Simulation summary

We ran HSE06 on orthorhombic SnSb$_3$ [Pmm2] and found that its volume is 29 Å³ per atom.
When In3Al3As4Sb2 [Cm] is calculated with LDA (remark: doubtful: it includes the strain energy of another functional's geometry), the formation energy is -0.2 eV per atom.
When MgLaNi2Bi2 [P-3m1] is calculated with mBEEF, the volume is 21 Å³ per atom.
We ran LDA on trigonal Fe$_2$Si [P-3m1] (+1.6% [0001] uniaxial strain, lateral dimensions fixed) and found that its energy relative to the unstrained cell is 3.877 meV/atom and its uniaxial stress, positive in tension is 7.308 GPa.
When tetragonal Au$_5$Al [P4/mmm] is calculated with PET-OMat-S (machine-learned potential) (remark: doubtful: it relaxed to a cell whose proportions differ from the given one's by over 8%), the volume is 18 Å³ per atom.
We ran GW (G0W0@r²SCAN) on monoclinic ordered GeSe$_{0.25}$Te$_{0.75}$ [Cm] and found that its computed smallest direct gap is 0.846 eV.
We ran r2SCAN on orthorhombic ordered MoIn$_{0.5}$Ga$_{0.5}$O$_4$ [Imm2] (under +3% shear between [001] and [010]) and found that its density of states within about 0.4 eV of the Fermi level is 0.236 states/eV per atom, its spin polarisation near the Fermi level is 79.60 %, its largest spin moment on one atom is 1.231 μB, its energy relative to the unstrained cell is 3.415 meV/atom and its shear stress is 3.218 GPa.
We ran PBEsol on trigonal Mg$_2$Zn$_4$SeTe$_5$ [P3m1] and found that its volume is 29 Å³ per atom.